Simulation summary

| crystal | symmetry | system | method | remark | result |
|---|---|---|---|---|---|
| gas-phase dissociative electron attachment e⁻ + YCl2(OEt) → YCl(OEt) + Cl⁻ | - | - | CCSD(T)//ωB97X-D3(BJ) | not checked against measurements | thermodynamic threshold energy at 0 K 1.77 eV |
| surface reaction CH$_{3}$C(C)CHC(CH$_{3}$)CH$_{2}$O* + O* ⟶ CH$_{3}$C(C)CHC(CH$_{3}$)CHO* + OH* on the Ru(10$\bar{1}$1) slab | - | - | harmonic transition-state theory on r2SCAN+rVV10//rev-vdW-DF2 | the same calculation in rev-vdW-DF2 missed its lab check on barriers | log10 of the forward rate constant in s⁻¹ at 200 °C, per site at unit coverages -2.4; log10 of the forward rate constant in s⁻¹ at 300 °C, per site at unit coverages 0.4; log10 of the forward rate constant in s⁻¹ at 400 °C, per site at unit coverages 2.4; log₁₀(k_−1/s⁻¹), reverse step, per site with θ = 1 for each reacting adsorbate, T = 300 °C -3.0 |
| initially unpassivated aluminum (110) surface with nitrogen adsorbed to an areal density of 2.2 atoms/nm² | - | reaction 1/2 N2(g) → N(surface), surface unit cell of 0.90 nm² | r2SCAN+rVV10 | this method missed its lab check; a rebuilt layer, which a real surface needn't reach | ΔE$_{r}$ averaged over coverage from 0 to this value -1.56 eV; mean differential reaction energy over the coverage step from 1.1 per nm² to this coverage -1.74 eV |
| t-phase HfO$_{2}$ (space group P42/nmc) with 6.25 cation% Ce | - | fully relaxed Hf$_{30}$Ce$_{2}$O$_{64}$ supercell, one special quasi-random structure | r2SCAN+rVV10 | - | ECN(Ce) 7.6; mean Ce bond length 2.290 Å; ECN(Hf) 6.6; mean Hf bond length 2.142 Å; ECN(O) 3.3; mean O bond length 2.150 Å |
| dissociation of adsorbed COOH into adsorbed CO$_{2}$ and H on the N/Ti-terminated TiN(100) surface | - | - | RPBE//rev-vdW-DF2 | not checked against measurements | reaction energy with each species adsorbed separately 0.22 eV |
| gas-phase dissociative ionization e⁻ + Ir(C5Me5)(CO) → Ir(C5Me5)⁺ + CO + 2 e⁻ | - | - | r2SCAN-D4//ωB97X-D3(BJ) | not checked against measurements; a ground state's spin is unsure | thermodynamic threshold energy at 0 K 8.97 eV |
| amorphous oxide of In and Zn in the atomic ratio 2:1 | - | O atom (bonded to 4 In at 2.07 to 2.30 Å), no defects, quench #1 | r2SCAN with semicore states | such values missed their lab check; a learned potential made the glass | ¹⁷O NMR quadrupolar coupling parameter C_Q -1.64 MHz |
| anatase TiO$_{2}$ with 2 Ti replaced by Te in a supercell of 8 formula units | - | stress-free P$\bar{1}$ structure, single quasirandom configuration, ideal anatase frame with a ≤ b, single-domain state at fixed strain and 0 K | DFT (PBEsol) | the same calculation in r2SCAN+rVV10 missed its lab check | minimum eigenvalue of the total (electronic + ionic) dielectric tensor 24.6; intermediate principal static relative permittivity 27.3; max. principal static k-value 72.6 |
| gas-phase reaction SiI(CH3)3 → Si(CH3)3 + I | - | - | rev-vdW-DF2//PBE0-D3(BJ) | not checked against measurements | reaction enthalpy at 298 K 326.3 kJ/mol |
| GaN(0001), with three Cl for every four top Ga atoms | - | etch step *GaCl + *N + HF(g) + H2O(g) → *GaCl-F + *N-H + H2O(g) (HF splitting its H-F bond over GaCl and N, with H2O as the proton's relay), initial first coordination shell of one N: four Ga neighbors at 1.93, 1.94, 1.95, 1.98 Å, in-plane cell area 1.05 nm² | rev-vdW-DF2//r2SCAN+rVV10 | not checked against measurements; a higher saddle may lie on the way; other bonds change too; the polar slab has an unscreened field; the saddle covers only a later part of the step | intrinsic barrier from the adsorbed state 1.94 eV; transition state energy with respect to the separated reactants 0.96 eV; overall activation barrier including product desorption (maximum energy increase from any state to a subsequent one) 1.94 eV |
| SiCl₂CH₃* → SiClCH₃* + Cl* on the Si-terminated NiSi₂(111) surface | - | - | optB88-vdW//rev-vdW-DF2 | the same calculation in rev-vdW-DF2 missed its lab check | activation energy (E$_{a}$) relative to the adsorbed reactant state 0.94 eV |
| bare tungsten(110) | - | (cyclopentadienyl)tris(dimethylamido)hafnium adsorbed on a full inhibitor layer of trichloro(propyl)silane (bound by Si(nPr)Cl3 → SiC3H7* + 3 Cl*; 1.3 per nm²), 1.48 nm² surface unit cell | optB88-vdW//r2SCAN+rVV10 | not checked against measurements; the inhibitors move aside, over an unknown barrier | non-dissociative adsorption energy (negative if bound) -1.14 eV |
| gas-phase dissociative electron attachment e⁻ + CF3CH=CHCF3 → CF3CHCH⁻ + CF3 | - | parent molecule: (E)-1,1,1,4,4,4-hexafluoro-2-butene | r2SCAN-D4//ωB97X-D3(BJ) | not checked against measurements | thermodynamic threshold energy at 0 K 2.88 eV |
| IGZO | R3m | Mg$_\text{In}$, ordered cell, defect charge +1 | r2SCAN meta-GGA | - | separation between magnesium and its 6th closest neighboring oxygen atom 2.19 Å; bond-stretching force constant k between Mg and its 6th closest O atom 0.4 eV/Å² |
| Be$_{3}$Nb | R$\bar{3}$m | r²SCAN geometry | PBEsol + Boltzmann transport with a constant mean free path | the same calculation in r2SCAN missed its lab check | apparent Hall density at T = 295 K based on the magnitude of the average R$_{H}$ 1.36 ×10²² cm⁻³; μ$_{H}$(295 K) per nm of mean free path 2.40 cm2/V·s |
| amorphous HfO$_{2}$ with 6.7 OH/nm² | - | (cyclopentadienyl)tris(dimethylamido)hafnium adsorbed on a full inhibitor layer of butanethiol (bound by BuSH + OH* → C4H9S* + H2O; 3.3 per nm²), less one molecule per cell,, 1.19 nm² surface unit cell | transition-state theory on ωB97M-V//r2SCAN+rVV10 | not checked against measurements; one patch of a glass that a learned potential made; with estimated vibrations | Arrhenius activation energy E$_{a}$,des for desorption of the intact molecule, T = 250 °C 0.79 eV; log10 of the first-order rate constant for molecular desorption in s⁻¹ at 150 °C 9.7; log10 of the first-order rate constant for molecular desorption in s⁻¹ at 250 °C 11.5; log10 of the first-order rate constant for molecular desorption in s⁻¹ at 350 °C 12.7 |
| Os substituting for W in free-standing monolayer 2H-WS$_{2}$ | - | - | HSE06 hybrid DFT | such values missed their lab check | (+1/0) thermodynamic transition level above the valence band edge 0.91 eV; (+1/0) thermodynamic transition level below the conduction band edge 1.45 eV; position of the +1/0 defect transition level relative to E$_{vac}$ -5.20 eV; (0/-1) thermodynamic transition level above the valence band edge 2.36 eV; (0/-1) thermodynamic transition level below the conduction band edge 0.00 eV; position of the 0/-1 defect transition level relative to E$_{vac}$ -3.75 eV |
| the reaction H2O* + Br* → HBr* + OH* on Mo(110) precovered with 6.2 Br per nm² | - | 1.12 nm² cell | rev-vdW-DF2 | this method missed its lab check on clean surfaces' barriers; the barrier may be too high, as the path starts above the reactants' lowest state; the saddle is mainly another motion than the bond's breaking | activation energy relative to the separately adsorbed reactants 1.61 eV; reverse activation energy relative to the separately adsorbed products 0.54 eV; TS energy shift, covered minus clean surface, gas-referenced 0.59 eV |
| w-indium mononitride | - | P$_\text{In}$, q = +2, w/o free-carrier scattering, directional avg. | r2SCAN + T-matrix and Boltzmann transport | this method missed its lab check on dopants that give free carriers; the defect's scattering is probably a little low | 300 K lattice thermal conductivity at a defect density of 1E17 cm-3 117 W/mK; lattice thermal conductivity (LTC) with 1 × 10^18 defects/cm^3 at T = 300 K 115 W/mK; 300 K lattice thermal conductivity at a defect density of 1E19 cm-3 96.4 W/mK; lattice thermal conductivity at 300 K for a defect concentration of 1 × 10²⁰ cm⁻³ 55.1 W/mK; κ$_{ph}$ (T = 300 K, n$_{def}$ = 1 × 10²¹ cm⁻³) 21.8 W/mK |
| beta-Si3N4 | P63/m | Si on N's site next to interstitial H, charge +1, spin 1/2, on the N site with 3 Si at a mean 1.74 Å, about Cs symmetry, nucleus: H with 1 Si at 1.47 Å, part of the defect, 1.47 Å from the atom with the most spin | DD-PBE0 on HSE06 geometries | this charge is never the stable one | ¹H isotropic hyperfine coupling constant -14.8 MHz; ¹H anisotropic hyperfine constant b (A∥ = a + 2b) 3.78 MHz; net spin within the atom's Voronoi cell 0.002 electrons |
| Ru(0001) (bare) versus SiOCH, represented by methylated amorphous SiO$_{2}$ with 2.8 Si–CH$_{3}$ and 1.4 OH per nm² | - | initial uptake of dicarbonyl(cyclopentadienyl)cobalt after the inhibitor aniline (100 Pa; a full layer wherever it stays), P$_{prec}$ = 10 Pa | transition-state theory on optB88-vdW//r2SCAN+rVV10 (no better than guessing on published processes) | r2SCAN+rVV10 missed its lab check on sticking probabilities; first steps on ideal surfaces, not a film's selectivity; one patch of a glass that a learned potential made; the slab may have a lower form; this approach missed its lab check on selectivity; uptake on Ru(0001) may be too high; uptake on SiOCH is rough | log10 uptake rate on Ru(0001) minus log10 uptake rate on SiOCH at 150 °C 15.0; log10 uptake rate on Ru(0001) minus log10 uptake rate on SiOCH at 250 °C 12.6; log10 uptake rate on Ru(0001) minus log10 uptake rate on SiOCH at 350 °C 11.3 |
| intermediate in the aqueous cleavage of the Si-N bond of Si(OH)3-NHCH3 (a cluster model of SiCN) by HF with H3O⁺ | - | 3 further explicit waters, etchant at 1 mol/L, its parts already together, associative path; at this point: adduct | B3LYP-D4/C-PCM | - | d(Si–N) for the bond to the leaving group 1.956 Å; Si–F distance to the incoming group 1.705 Å; bond angle between the newly attached and departing groups 179 degrees |
| fourth intermediate in the aqueous cleavage of the Si-N bond of Si(NH2)2(OH)-N(SiH3)2 (a cluster model of silicon nitride) by acid hydrolysis with H3O⁺ | - | 3 further explicit waters, etchant at 1 mol/L, associative path; at this point: adduct | ωB97M-V/SMD//B3LYP-D4 | - | Wiberg bond index (WBI) for the Si-N bond to the departing group 0.41; IAO-derived charge of the silicon center 1.77 e; leaving-nitrogen IAO charge -1.09 e |
| atomic C on the Pd(100) surface | - | 1.6 C atoms/nm², most stable site | rev-vdW-DF2 | - | vertical position of C above the clean surface's outermost atoms 0.12 Å; C–Pd nearest-neighbour distance 2.00 Å; partial charge on C from Bader analysis -0.30 e |
| α-diarsenic tritelluride | C2/m | N$_\text{i}$ | r2SCAN+rVV10 | this charge state isn't settled | nearest-neighbor N-As distance (charge state -1) 1.77 Å |
| hydroxylated (101) face of α-cristobalite SiO$_{2}$ with 4.9 OH nm⁻² present as single silanols | - | band of the symmetric C-H stretch of CH2 bonded to two C (one mode per cell) at the reacting site after the step O-H* + Ru(EtCp)(dmpd) → O-Ru(EtCp)* + Hdmpd (dmpd = 2,4-dimethylpentadienyl), 1.6 nm² supercell | DFT (PBEsol) | not checked against measurements; the product may have lower forms; rough, from few k-points | IR band intensity per simulation cell (sum over both field directions parallel to the surface) 4.2 km/mol |
| layered hexagonal (held flat) GaN with B on 8.33% of the cation sites | - | clamped to the wurtzite phase's (0001) plane at +1% biaxial strain, one quasi-random Ga44B4N48 cell | r2SCAN+rVV10 | - | average Bader charge of Ga 1.69 e; average Bader charge of B 2.28 e; average Bader charge of N -1.74 e |
| the reaction SiF2CH3* → SiFCH3* + F* on Ir(111) | - | - | rev-vdW-DF2 | this method missed its lab check | activation energy (E$_{a}$) relative to the adsorbed reactant state 1.38 eV |
| interstitial N at the coincidence interface of C54 TiSi2(001) with Ta-terminated WC-type TaN(0001) | - | most stable site, one solute atom per 1.38 nm², matched at 7:19 surface cells, rotated by 4.2°, TaN strained by -1.2% and -1.8%, with a the shortest axis and c the longest | r2SCAN meta-GGA | an idealized interface, with no sites tried inside the TaN; the host has moments that may be an artifact | nearest Si neighbour distance from the N solute 1.90 Å; nearest Ti neighbour distance from the N solute 1.95 Å; nearest Ta neighbour distance from the N solute 2.06 Å; Bader charge of the N solute -1.88 e; volume of the Voronoi polyhedron around the N solute 9.7 Å3 |
| the reaction H2* + I* → HI* + H* on Si-terminated TaSi2(10-12) | - | - | harmonic transition-state theory on RPBE//rev-vdW-DF2 | the surface itself rearranges | log10 of the forward rate constant in s⁻¹ at 200 °C, per site at unit coverages -3.6; log10 of the forward rate constant in s⁻¹ at 300 °C, per site at unit coverages -1.3; log10 of the forward rate constant in s⁻¹ at 400 °C, per site at unit coverages 0.3 |
| H_i defect in amorphous In-Ga oxide, cation ratio In:Ga = 1:1 | - | 180-atom supercell, sample 4 | DD-PBE0 + transition-state theory with r2SCAN prefactors | a learned potential made the glass; the activation energy is too high, to judge by measurements | base-10 logarithm of the defect diffusivity in cm²/s at 100 °C, Fermi energy at the conduction band edge, with trapping at charge -1 -21.9; base-10 logarithm of the defect diffusivity in cm²/s at 200 °C, Fermi energy at the conduction band edge, with trapping at charge -1 -17.4; base-10 logarithm of the defect diffusivity in cm²/s at 300 °C, Fermi energy at the conduction band edge, with trapping at charge -1 -14.5; base-10 logarithm of the defect diffusivity in cm²/s at 400 °C, Fermi energy at the conduction band edge, with trapping at charge -1 -12.4 |
| nucleophilic attack by F⁻(aq) on the SiON model cluster Si(NHSiH$_{3}$)$_{2}$(OH)-OSiH$_{3}$ with rupture of the Si–O bond | - | with 3 extra explicit water molecules and 1 M etchant, via an associative route | ωB97M-V/C-PCM//B3LYP-D4 | this method missed its lab check; the change with temperature is unreliable | per-bond log10 TST rate (rate in s⁻¹) for 1 M etchant at T = 80 °C 1.7 |